Computed values

Ge2Ho2Rh (C2/m) by r2SCAN -> 46 component of the elastic stiffness tensor in Voigt notation 9.9 GPa
CsTlInH (Imm2) by HSE06 -> theoretical band gap in the presence of spin-orbit coupling 0.00 eV
C10H4CuN5O2 (P-1) by r2SCAN+rVV10 shifted to the HSE06 gap -> long-wavelength refractive index 2.05, high-frequency dielectric constant 4.21, refractive index at 589 nm 2.68, birefringence in the long-wavelength limit 0.784, optical anisotropy Δn (589 nm) 1.922, lowest photon energy with direct absorption coefficient α_dir ≥ 1 μm⁻¹ 1.93 eV
BiZr2 (Cmcm) by r2SCAN -> unscreened Drude ħω_p 3.07 eV, lowest of the three principal unscreened plasma energies 2.99 eV, lowest plasmon energy 16.85 eV, solar-weighted absorptance of an optically thick sample 46 %, daylight transmittance of a 10 nm film 25 %, energy width ΔE of the hyperbolic window 0.00 eV
Mg2NbN3 (C2/c) by r2SCAN -> number of electrons in occupied 4d states per Nb atom 3.0, DOS-weighted average of E − E_VBM over occupied Nb 4d states -3.67 eV, number of electrons in occupied 2p states per N atom 4.5, DOS-weighted average of E − E_VBM over occupied N 2p states -2.56 eV
AuBa3Pd (C2/m) by r2SCAN -> product of resistivity and electron mean free path along the least favourable axis 34.0 ×10⁻¹⁶ Ω m²
Y4Pd3Au (Pmm2) by r2SCAN -> DOS at E_F with SOC 0.62 per eV per atom
C4H8AgFN8 (P-1) by r2SCAN+rVV10 -> number of electrons in occupied 4d states per Ag atom 9.8, DOS-weighted average of E − E_VBM over occupied Ag 4d states -1.94 eV, number of electrons in occupied 2p states per C atom 2.0, DOS-weighted average of E − E_VBM over occupied C 2p states -5.96 eV, number of electrons in occupied 2p states per N atom 4.0, DOS-weighted average of E − E_VBM over occupied N 2p states -4.85 eV